Calculations on the recoil ejection of GeCl from the surface of (111) face of germanium with one chlorine atom bonded to each outermost atom (outward momentum normal to the surface imparted to the entire GeCl moiety, attached via 3 Ge–Ge bonds with its Ge lying 2.16 Å beneath the topmost atom, 1.25 nm² simulation cell, 0 K) with r2SCAN yield a ⟨d(Ge-Ge)⟩ to the surface before the kick of 2.44 Å, an intragroup Ge-Cl bond length before the kick of 2.16 Å and a net Bader (AIM) charge on the group in the pre-recoil state of 0.00 e. With harmonic transition-state theory on rev-vdW-DF2, we obtain for the reaction RhCl(CO)2* → Rh(CO)2* + Cl* on Si-terminated MnP-type RhSi(011) (axes b < a < c) precovered with 20.2 Rh per nm² (1.58 nm² cell) (remark: this method missed its lab check on clean surfaces' barriers; the surface itself rearranges; an adsorbed state may be short-lived; it may split as it lands; may be too fast, as any rise to the separated fragments isn't counted) a log10 of the rate constant of the forward reaction in s⁻¹ at 200 °C of 11.2, a log10 of the rate constant of the forward reaction in s⁻¹ at 300 °C of 11.3 and a log10 of the rate constant of the forward reaction in s⁻¹ at 400 °C of 11.4.